DFT results

According to AM05, cubic In₄N₃P [P4̄3m] has an energy of formation of 0.0 eV/atom.
At the HSE06 hybrid DFT level, orthorhombic ordered MgS₀.₂₅Te₀.₇₅ [Pmn2₁] shows an energy of formation of -1.2 eV/atom.
According to DFT (PBEsol), Ag2ZnSiSe3S [Pmn21] has an energy of formation of -0.4 eV/atom.
According to PET-OMAD-S+D3(BJ) (machine-learned potential), trigonal Cd₃MgSeTe₃ [P3m1] has an energy of formation of -0.4 eV/atom.
At the PET-MAD-S 1.6 (machine-learned potential) level, HfPtZnCu [I-4m2] shows an energy of formation of -0.6 eV/atom.
At the PET-OMat-S (machine-learned potential) level, monoclinic Au₂AgRbSe₂ [C2/m] shows an energy of formation of -0.5 eV/atom.
According to optB88-vdW, tetragonal ZnLaN [P4₂/mmc] (remark: doubtful: it includes the strain energy of another functional's geometry) has an energy of formation of -0.7 eV/atom.
At the mBEEF level, tetragonal Al₅Ni₄Ta [P4/mmm] (remark: doubtful: it includes the strain energy of another functional's geometry) shows an energy of formation of -0.7 eV/atom.
At the HSE06 hybrid DFT level, MgHg4Te5 [R3m] shows an energy of formation of -0.4 eV/atom.
According to optB88-vdW, tetragonal WTi₄C₄ [I4/m] (remark: doubtful: it includes the strain energy of another functional's geometry) has an energy of formation of -0.8 eV/atom.
At the MACE-MPA-0+D3(BJ) (machine-learned potential) level, trigonal HgSrAsH [P3m1] shows an energy of formation of -0.5 eV/atom.
According to r2SCAN meta-GGA, BaAg2Se2 [P-3m1] has an energy of formation of -1.0 eV/atom.
According to optB88-vdW, monoclinic Hg₃Cd₃Se₂Te₄ [Cm] (remark: doubtful: it includes the strain energy of another functional's geometry) has an energy of formation of -0.3 eV/atom.
At the r2SCAN meta-GGA level, orthorhombic Ti₄Nb₃ZrGe₄ [Amm2] shows an energy of formation of -0.6 eV/atom.
At the MACE-MPA-0 (machine-learned potential) level, orthorhombic Ga₂RhAl₃ [Immm] shows an energy of formation of -0.3 eV/atom.
According to rev-vdW-DF2, monoclinic Ag₅H₃F₂ [C2/m] has an energy of formation of -0.3 eV/atom.
According to r2SCAN+SOC, monoclinic titanium tritelluride [P2₁/m] (remark: doubtful: it includes the strain energy of another functional's geometry) has an energy of formation of -0.6 eV/atom.
According to PET-OMat-S (machine-learned potential), rhombohedral ZnNa₄P₂ [R3̄m] has an energy of formation of -0.4 eV/atom.
At the DFT (PBEsol) level, MgAgSe2O6 [C2/m] shows an energy of formation of -1.1 eV/atom.
According to RPA@r2SCAN, cubic TiWTa₂ [Fm3̄m] has an energy of formation of 0.0 eV/atom.
According to MACE-MPA-0 (machine-learned potential), cubic Ba₄O₃ [P4̄3m] has an energy of formation of -2.1 eV/atom.
At the HSE06 hybrid DFT level, tetragonal PdHf₃ [P4/mmm] shows an energy of formation of -0.4 eV/atom.
According to PET-OMAD-S (machine-learned potential), VRuRhPt [Pmmm] has an energy of formation of -0.4 eV/atom.
According to BEEF-vdW, trigonal LaCsS₂O₈ [P3̄m1] has an energy of formation of -2.1 eV/atom.